First-principles data

1. Li2GeTe2 [P-3m1]: r²SCAN+rVV10 computed band-gap energy 1.7 eV
2. Li2BeSiTe4 [I-4]: hybrid DFT (HSE06) computed band-gap energy 2.2 eV